According to r²SCAN+rVV10, amorphous silicon aluminum phosphorus oxide (Si$_{0.5}$Al$_{0.25}$P$_{0.25}$O$_{2}$) (remark: a learned potential made the glass; this method failed its lab check; its conductivities tend to be low) has a Allen-Feldman thermal conductivity (100 K) of 0.437 W/(m K), a Allen-Feldman thermal conductivity (150 K) of 0.602 W/(m K), a Allen-Feldman thermal conductivity (200 K) of 0.717 W/(m K), a Allen-Feldman thermal conductivity (250 K) of 0.801 W/(m K), a Allen-Feldman thermal conductivity (400 K) of 0.951 W/(m K) and a Allen-Feldman thermal conductivity (500 K) of 1.01 W/(m K).
According to r²SCAN+rVV10, amorphous Si$_{0.449}$C$_{0.551}$:H (31 at.% H, density 2.325 g/cm³) (remark: a learned potential made the glass; this method failed its lab check; its conductivities tend to be low) has a Allen-Feldman thermal conductivity (100 K) of 0.397 W/(m K), a Allen-Feldman thermal conductivity (150 K) of 0.622 W/(m K), a Allen-Feldman thermal conductivity (200 K) of 0.786 W/(m K), a Allen-Feldman thermal conductivity (250 K) of 0.905 W/(m K), a Allen-Feldman thermal conductivity (400 K) of 1.11 W/(m K) and a Allen-Feldman thermal conductivity (500 K) of 1.17 W/(m K).